Calculated properties

Pd3AuIn [C2/c] was studied in r2SCAN, where its density of states within about 0.4 eV of the Fermi energy equals 0.377 states/eV per atom.

Within AM05, WTa2 [P4/mmm, tetragonal] is found to have a density of states within about 0.4 eV of the Fermi energy of 0.930 states/eV per atom.

PdNiSi [P4/nmm, tetragonal] was studied in mBEEF, where its density of states within about 0.4 eV of the Fermi energy equals 0.172 states/eV per atom.

NiCoTaSi3 [R3m, rhombohedral] was studied in mBEEF, where its density of states within about 0.4 eV of the Fermi energy equals 0.222 states/eV per atom.

Pd4Nb [I4/m, tetragonal] was studied in LDA, where its density of states within about 0.4 eV of the Fermi energy equals 0.808 states/eV per atom.

Within LDA, W is found to have a density of states within about 0.4 eV of the Fermi energy of 0.499 states/eV per atom, a Voigt–Reuss–Hill shear modulus of 160.2 GPa, a Young's modulus (Voigt–Reuss–Hill average) of 414.9 GPa, a C11 of 568.4 GPa, a C12 of 221.4 GPa and a C44 of 151.9 GPa. Experimentally, it has a shear modulus of 160.6 GPa (bcc), a Young's modulus of 411 GPa (isotropic), a C11 of 501 GPa (bcc), a C12 of 204.4 GPa (bcc, 298 K) and a C44 of 160.72 GPa (bcc, single crystal, 300 K, adiabatic).

AlInZrTa [P4mm, tetragonal] was studied in HSE06, where its density of states within about 0.4 eV of the Fermi energy equals 0.400 states/eV per atom.

Within LDA, MoNbN [P4/nmm, tetragonal] is found to have a density of states within about 0.4 eV of the Fermi energy of 0.319 states/eV per atom.

Within r2SCAN, MoPd3 [I4/mmm] is found to have a density of states within about 0.4 eV of the Fermi energy of 0.760 states/eV per atom.

SnAu3 [Imm2, orthorhombic] was studied in LAK, where its density of states within about 0.4 eV of the Fermi energy equals 0.319 states/eV per atom.

Cu3MgBa2Sb2P2 [Pm, monoclinic] (SL with (m, n) = (2, 2)) was studied in TASK, where its density of states within about 0.4 eV of the Fermi energy equals 0.188 states/eV per atom.

Al6BiSbTe4 [P4/mmm] (1 + 1 superlattice) was studied in BEEF-vdW, where its density of states within about 0.4 eV of the Fermi energy equals 0.355 states/eV per atom.